Task: estimate the r²SCAN + spin-orbit coupling result for orthorhombic ZrFeIr (Imma).
Answer: magnetic anisotropy constant 0.087 MJ/m³ and magnetic anisotropy energy 0.026 meV per magnetic atom

Q: What does r2SCAN meta-GGA give for hexagonal Hf$_{3}$Ir$_{2}$In$_{3}$ (P-62m)?
A: The field gradient Vzz (Hf) is 29.4 ×10²¹ V/m², the quadrupole coupling size (Hf) is 2397 MHz, the highest NQR line (Hf) is 509 MHz, the field gradient Vzz (Ir) is 21.3 ×10²¹ V/m² and the field gradient's asymmetry (Ir) is 0.00.

Task: estimate the r²SCAN + spin-orbit coupling result for orthorhombic La$_{2}$Fe$_{2}$Ga (Immm).
Answer: magnetic anisotropy constant 0.21 MJ/m³ and magnetic anisotropy energy 0.074 meV per magnetic atom

Q: What does r²SCAN+rVV10 with HSE06 band edges give for cubic Ni$_{3}$Ge(110)/matlockite-type PbBrF(001) (remark: this method failed a lab check: a barrier's change between two metals on one substrate)?
A: The electron barrier is 0.43 eV.

Q: What does r2SCAN meta-GGA give for orthorhombic SrMg$_{5}$Ir$_{2}$ (Immm)?
A: The field gradient Vzz (Ir) is -3.77 ×10²¹ V/m² and the field gradient's asymmetry (Ir) is 0.90.

Q: What does r2SCAN meta-GGA give for Ti4Pd4Au (I4/mmm)?
A: The electrons outside the atoms per formula unit is 0.22.

Task: estimate the G0W0 and the Bethe-Salpeter equation, for the lowest exciton, which may be dark or indirect result for monoclinic sodium hexatitanate (C2/m) (structure from r2SCAN relaxation).
Answer: calculated optical gap 3.81 eV
In experiments on it, the band gap is 3.5 eV (powder).

Q: What does r2SCAN meta-GGA give for tetragonal SrIr$_{2}$Zn$_{2}$ (I4/mmm)?
A: The field gradient Vzz (Ir) is 10.3 ×10²¹ V/m² and the field gradient's asymmetry (Ir) is 0.00.

Q: What does r2SCAN meta-GGA give for Ce2NHCl2 (Ibam)?
A: The other spins edge below the valence band top is 2.37 eV and the other spins edge above the conduction band bottom is 0.58 eV.

Task: estimate the r2SCAN meta-GGA result for orthorhombic NbMoPt$_{6}$ (Pmm2).
Answer: field gradient's asymmetry (Mo) 0.62

Task: estimate the r²SCAN+rVV10 result for orthorhombic AgNTe$_{2}$ (Cmmm).
Answer: daylight through a 10 nm film 53 %

Task: estimate the r2SCAN meta-GGA result for the 193Ir Mössbauer spectrum of monoclinic Hf$_{2}$IrZn (P2$_{1}$/m).
Answer: quadrupole splitting (Ir) 5.04 mm/s, field gradient Vzz (Ir) 32.3 ×10²¹ V/m² and field gradient's asymmetry (Ir) 0.29

Task: estimate the r²SCAN + spin-orbit coupling result for hexagonal LiEu$_{4}$(CN$_{2}$)$_{3}$I$_{3}$ (P6$_{3}$/mmc).
Answer: magnetic anisotropy constant -0.72 MJ/m³ and magnetic anisotropy energy -0.37 meV per magnetic atom

Task: estimate the HSE06 + spin-orbit coupling result for AlTi$_{4}$N$_{3}$ MAX phase.
Answer: undoped Seebeck coefficient (a, 300 K) 1 μV/K, undoped Seebeck coefficient (c, 300 K) 9 μV/K, undoped Seebeck coefficient (c, 600 K) 6 μV/K and undoped Seebeck coefficient (c, 900 K) -1 μV/K

Task: estimate the HSE06 + spin-orbit coupling result for p-type transport in orthorhombic SnGeTe$_{2}$ (Pnma).
Answer: Seebeck coefficient at 900 K (doping 1e+18 per cm³) -104 μV/K, Seebeck coefficient at 900 K (doping 1e+19 per cm³) 137 μV/K, Seebeck coefficient at 900 K (doping 1e+20 per cm³) 239 μV/K and Seebeck coefficient at 900 K (doping 1e+21 per cm³) 84 μV/K

Q: What does HSE06 + spin-orbit coupling give for p-type transport in tetragonal AlPSe$_{4}$ (P-42c)?
A: The Seebeck coefficient at 600 K (doping 1e+18 per cm³) is 605 μV/K, the Seebeck coefficient at 600 K (doping 1e+19 per cm³) is 408 μV/K, the Seebeck coefficient at 600 K (doping 1e+20 per cm³) is 226 μV/K and the Seebeck coefficient at 600 K (doping 1e+21 per cm³) is 102 μV/K.

Q: What does r2SCAN meta-GGA give for Fe3Ir (P63/mmc)?
A: The field gradient Vzz (Ir) is -4.36 ×10²¹ V/m², the field gradient's asymmetry (Ir) is 0.79, the quadrupole coupling size (Ir) is 86.1 MHz and the highest NQR line (Ir) is 47.3 MHz.

Q: What does r²SCAN+rVV10 with HSE06 band edges give for the N$_{\mathrm{O}}$ defect in α-vanadium(V) oxide (Pmmn) (4e site at (0.25, 0.57, 1.0), most favorable growth conditions for the defect)?
A: The formation energy with Fermi level at valence band top (charge +2) is 0.16 eV.

Task: estimate the r²SCAN with HSE06 band edges result for F on O's site in fergusonite LaNbO4 (C2/c) (site 8f at 0.15 0.29 0.66).
Answer: classical barrier to nonradiative capture (hole capture at charge 0) 3.03 eV

Task: estimate the r2SCAN meta-GGA result for Sc3CuAu2In3 (P-62m).
Answer: field gradient Vzz (Au) 15.4 ×10²¹ V/m², field gradient's asymmetry (Au) 0.00, quadrupole coupling size (Au) 204 MHz and highest NQR line (Au) 102 MHz

Task: estimate the r2SCAN meta-GGA result for the 193Ir Mössbauer spectrum of monoclinic IrGe$_{13}$Si$_{17}$P (Pm).
Answer: quadrupole splitting (Ir) -5.88 mm/s, field gradient Vzz (Ir) -33.7 ×10²¹ V/m² and field gradient's asymmetry (Ir) 0.92

Q: What does r2SCAN meta-GGA give for tetragonal barium selenate (I4$_{1}$/a) (evaluated at temperature T = 300 K)?
A: The lattice thermal conductivity within one 100 nm grain (a) is 1.5 W/(m K), the lattice thermal conductivity within one 100 nm grain (b) is 1.5 W/(m K) and the lattice thermal conductivity within one 100 nm grain (c) is 1.2 W/(m K).

Task: estimate the r²SCAN + spin-orbit coupling result for holes in Sr3In5 (Cmcm) (remark: The undoped crystal's own electrons and holes change the coefficient by 10 μV/K or more up to 10²¹ per cm³ at 300 K, up to 10²¹ at 600 K and up to 10²¹ at 900 K, and the second set's often at heavier doping and lower temperature too. Those values hang on the overlap, and on giving electrons and holes the same relaxation time. r2SCAN can close a real gap. HSE06 gives these bands no gap).
Answer: Seebeck coefficient at 300 K (doping 1e+18 per cm³) 5 μV/K, Seebeck coefficient at 300 K (doping 1e+20 per cm³) 4 μV/K and Seebeck coefficient at 300 K (doping 1e+21 per cm³) 4 μV/K

Q: What does r²SCAN+rVV10 give for triclinic Cu$_{2}$AuF$_{8}$ (P-1)?
A: The states at Fermi level is 0.45 per eV per atom and the unenhanced Sommerfeld coefficient is 11.8 mJ/(mol K²).

Task: estimate the r2SCAN meta-GGA result for GdIrCu (Imma).
Answer: quadrupole coupling size (Ir) 619 MHz and highest NQR line (Ir) 324 MHz

Q: What does r²SCAN with HSE06 band edges give for Cl on O's site in Ba3Sc4O9 (R-3m) (site 18h at 0.16 0.84 0.78, in the growth that favours it most) (remark: further charges may be stable)?
A: The formation energy with Fermi level in mid gap is 0.96 eV.

Task: estimate the r²SCAN + spin-orbit coupling result for Hf4FeCo3 (I4/mmm).
Answer: orbital moments (spins along c, Hf) -0.020 μB and orbital moments (spins along a, Hf) -0.021 μB

Task: estimate the r²SCAN+rVV10 result for orthorhombic Ba$_{2}$InGaSe$_{5}$ (Cmc2$_{1}$).
Answer: rms displacement at 298 K (Ba, a) 0.094 Å, rms displacement at 298 K (Ba, b) 0.126 Å, rms displacement at 298 K (Ba, c) 0.120 Å, rms displacement at 298 K (In, a) 0.100 Å, rms displacement at 298 K (In, b) 0.156 Å and rms displacement at 298 K (In, c) 0.119 Å

Q: What does HSE06 hybrid DFT give for the Na$_{\mathrm{Si}}$ defect in c-silicon?
A: The zero phonon line (electron capture at charge +1) is 0.74 eV, the relaxation energy (electron capture at charge +1) is 0.07 eV, the emission peak if radiative (electron capture at charge +1) is 0.66 eV and the emission width at 300 K (electron capture at charge +1) is 0.14 eV.

Q: What does HSE06 + spin-orbit coupling give for p-type transport in monoclinic La$_{2}$O$_{2}$(O$_{2}$) (C2/m)?
A: The Seebeck coefficient at 600 K (doping 1e+18 per cm³) is 831 μV/K, the Seebeck coefficient at 600 K (doping 1e+19 per cm³) is 633 μV/K, the Seebeck coefficient at 600 K (doping 1e+20 per cm³) is 435 μV/K and the Seebeck coefficient at 600 K (doping 1e+21 per cm³) is 240 μV/K.

Task: estimate the r²SCAN + spin-orbit coupling result for holes in two-layer pseudowollastonite (CaSiO3) (C2/c).
Answer: highest power factor over relaxation time (300 K) 11 ×10¹⁰ W/(m K² s), highest power factor over relaxation time (600 K) 16 ×10¹⁰ W/(m K² s) and highest power factor over relaxation time (900 K) 17 ×10¹⁰ W/(m K² s)

Task: estimate the r²SCAN + spin-orbit coupling result for conduction electrons in orthorhombic Y$_{2}$TeO$_{6}$ (P2$_{1}$2$_{1}$2$_{1}$).
Answer: Seebeck coefficient at 300 K (doping 1e+21 per cm³) -12 μV/K